Simulation summary

r²SCAN gives CaAu2Al3 [C2/m] a Bader volume averaged over Ca sites of 14.1 Å³, a Bader volume averaged over Au sites of 35.5 Å³ and a Bader volume averaged over Al sites of 10.4 Å³.